First-principles data

When NiPd5Si3 in #119 (uniaxially strained by -1% along [100]) is calculated with r2SCAN, the volume is 14.8 Å³/atom.
When B2Al2NP3 in P3m1 (-0.5% uniaxial strain along [11-20]) is calculated with PBEsol, the volume is 13.3 Å³/atom.
We ran PET-MAD-S 1.6 (machine-learned potential) on ScNi2Pt2Au in #44 and found that its volume is 15.0 Å³/atom.
We ran WC on Ag2CuAl in #123 and found that its volume is 14.9 Å³/atom.
We ran SevenNet-l3i5 (machine-learned potential) on PdAu4Ag3 in #139 ((001) in-plane biaxial strain of +1.2%) and found that its volume is 17.8 Å³/atom.
We ran r2SCAN+D3(BJ) on PtTa2S4Se2 in #12 (uniaxially strained by +1.2% along [010]) and found that its volume is 20.4 Å³/atom.
When BaSr2CaTe4 in P2/m is calculated with r2SCAN, the volume is 38.1 Å³/atom.
We ran PBEsol on OsTlBr6 in #166 and found that its volume is 29.7 Å³/atom.
We ran PBEsol on BaPdSiGe2 in I4mm (+0.75% biaxial strain in the (001) plane) and found that its volume is 20.6 Å³/atom.
We ran PBEsol on CrMo3C2N2 in #156 and found that its volume is 9.5 Å³/atom.
When MgCdY6Sn4 in #123 is calculated with PBEsol, the volume is 25.7 Å³/atom.
When Ni6BBi2 in #225 (uniaxially strained by +1% along [110]) is calculated with PET-OMAD-S (machine-learned potential), the volume is 12.8 Å³/atom.